DFT results

| compound | case | method | remark | min. Zr-O bond distance [angstrom] | longest Zr–O bond length [angstrom] | zirconium–chlorine bond distance to the adsorbate [angstrom] |
|---|---|---|---|---|---|---|
| hydroxylated monoclinic ZrO2(001), with 7.5 bridging OH per nm² | surface Zr atom (bonded to 6 O, and to Cl of the adsorbate; 1.1 Å below the adsorbate-free surface's top heavy atom) beside the adsorbed product of the step O-H* + AlMe2Cl → O-AlMeCl* + CH4, coverage 0.93 per nm² | r2SCAN+rVV10 | the product may have lower forms | 2.00 | 2.34 | 2.71 |